Simulation summary

hexagonal YF₃ [P6₃/mmc]
functional: r²SCAN
remark: elastically unstable
mass per unit volume: 5.25 g/cc
observed: YF3 (Pnma): density = 5.069 g/cm³

BaCu2Ga [P63/mmc]
functional: r²SCAN
plasma frequency: 5.02 eV
vF,rms: 6.69 ×10⁵ m/s
product of resistivity and mean free path: 14.7 ×10⁻¹⁶ Ω m²
min. plasma freq.: 2.05 eV
largest intraband plasma frequency: 5.98 eV
ρλ product along the best axis: 10.8 ×10⁻¹⁶ Ω m²

monoclinic Fe₆O₇F₅ [C2]
functional: r²SCAN
TCW: -1140 K

rhombohedral Li₆US₆ [R-3m]
functional: r²SCAN
energy spacing of the two uppermost valence bands: 0.58 eV

rhombohedral Nb₂V₃Si [R-3m]
functional: r²SCAN
nearest-neighbour V–V distance: 2.45 Å
shortest V–Si bond length: 2.55 Å
shortest Nb–Si bond length: 2.87 Å

cubic Ba₂SmReO₆ [Fm-3m]
functional: r²SCAN
λ_dip (reflectance): 690 nm
dip reflectance: 2 %

orthorhombic MnFe [Pmma]
functional: r²SCAN
mass per unit volume: 6.88 g/cc

ScB9N [R-3m]
functional: r²SCAN
Sc 3d PDOS at EF (states/eV/Sc atom): 0.54
B 2p PDOS at EF (states/eV/B atom): 0.038
N 2p PDOS at EF (states/eV/N atom): 0.004

monoclinic Ca₃Cu₄Zn₂ [C2/m]
functional: r²SCAN
per-atom electron population of the occupied Cu(3d) states: 9.8
centre of gravity of the occupied Cu 3d states with respect to the Fermi energy: -3.14 eV
per-atom electron population of the occupied Zn(3d) states: 10
centre of gravity of the occupied Zn 3d states with respect to the Fermi energy: -7.36 eV

monoclinic Hf₂Pd₃Cu₄ [C2/m]
functional: r²SCAN
avg. Bader charge (Hf): 1.72 e
avg. Bader charge (Pd): -0.80 e
avg. Bader charge (Cu): -0.26 e

rhombohedral Hf₂Mn₃Ge [R-3m]
functional: r²SCAN
local magnetic moment on Hf: -0.32 μ_B

rhombohedral SrZnSbI [R-3m]
functional: r2SCAN+rVV10 shifted to the HSE06 gap
calculated onset energy in excess of the band gap Eg: 0.79 eV
optical absorption edge at 10 μm⁻¹ (direct transitions only): 2.49 eV
optical absorption coefficient for vertical transitions at a wavelength of 589 nm: 4.5 per μm
η_max of an ideal 0.5 μm thick solar cell (direct transitions only): 10.7 %

orthorhombic RbTaWO₆ [Ima2]
functional: r²SCAN
magnitude of CQ(Ta): 1023 MHz
frequency of the uppermost Ta NQR line: 217 MHz
EFG tensor eigenvalue Vzz for W: 34.7 ×10²¹ V/m²
asymmetry parameter η of the W EFG tensor: 0.08

monoclinic C₁₀H₁₂Br₄N₂Pb [C2/m]
functional: r2SCAN+rVV10
hole effective mass along c: 0.22 m₀

orthorhombic ZrV₅Mo₆ [Immm]
functional: r²SCAN
shortest V–Mo bond length: 2.58 Å
shortest Zr–Mo bond length: 2.73 Å

ZrPt2Au [I4/mmm]
functional: r²SCAN
interband part of Im ε(ω) at a photon energy of 3 eV: 19
interband part of Im ε(ω) at a photon energy of 5 eV: 12

FeAs2 [Pnnm]
functional: r2SCAN shifted to the HSE06 gap
calculated onset energy in excess of the band gap Eg: 0.43 eV
optical absorption edge at 10 μm⁻¹ (direct transitions only): 2.07 eV
optical absorption coefficient for vertical transitions at a wavelength of 589 nm: 13 per μm
η_max of an ideal 0.5 μm thick solar cell (direct transitions only): 19.4 %

tetragonal Hf₃Au₄ [I4/mmm]
functional: r²SCAN
single-crystal elastic constant C11: 208 GPa
single-crystal elastic constant C12: 148 GPa
single-crystal elastic constant C13: 122 GPa
single-crystal elastic constant C33: 252 GPa
single-crystal elastic constant C44: 80.5 GPa
single-crystal elastic constant C66: 112 GPa

monoclinic SbAs₂ [C2/m]
functional: r2SCAN+rVV10
average volume per atom: 27.3 A^3/atom

monoclinic Pd₄SnSb [C2/m]
functional: r²SCAN
avg. Bader charge (Pd): -0.33 e
avg. Bader charge (Sn): 0.77 e
avg. Bader charge (Sb): 0.55 e

trigonal RbTlS [P3m1]
functional: r2SCAN+rVV10
E_hull: 45 meV/atom
cohesive energy (E_coh): 2.93 eV per atom
mass per unit volume: 5.36 g/cc
spin-orbit-corrected formation energy per atom: -0.816 eV per atom

monoclinic Ba₂PdPt [P2₁/m]
functional: r²SCAN
avg. Bader charge (Ba): 1.19 e
avg. Bader charge (Pd): -1.01 e
avg. Bader charge (Pt): -1.37 e

tetragonal Pt₅CdGe [P4/mmm]
functional: r²SCAN
shortest Pt–Ge bond length: 2.52 Å
shortest Pt–Cd bond length: 2.80 Å

YNiGe3 [Cmmm]
functional: r²SCAN
shortest Ni–Ge bond length: 2.28 Å
shortest Y–Ge bond length: 3.06 Å